Simulation summary

Ga7BP8 [Pm]
functional: HSE06@PBE
computed minimum direct energy gap: 1.773 eV

ordered Sn0.5Si0.5O2 [Cmmm], (001) in-plane biaxial strain of +1%
functional: DFT (LDA)
computed minimum direct energy gap: 2.246 eV

Li2SrNb2O7 [I4/mmm]
functional: DFT-PBEsol
computed minimum direct energy gap: 1.970 eV

cotunnite-type O2Ti
functional: DFT (r2SCAN)
computed minimum direct energy gap: 2.318 eV
experiment: O2Ti (anatase, I41/amd): smallest direct gap 3.5 eV

C2HfSi [R3m], +2% (0001) biaxial strain, out-of-plane dimension fixed
functional: HSE06@PBE
computed minimum direct energy gap: 2.200 eV

Al4As7Ga3 [R3m], applied [1-100]–[0001] shear of +1.5%
functional: DFT-PBE
computed minimum direct energy gap: 0.758 eV

GaInSeTe [R3m], (0001) in-plane biaxial strain of -3%
functional: HSE06@PBE
computed minimum direct energy gap: 1.500 eV

K2TaNbO6 [Pmm2]
functional: DFT (LDA)
computed minimum direct energy gap: 2.012 eV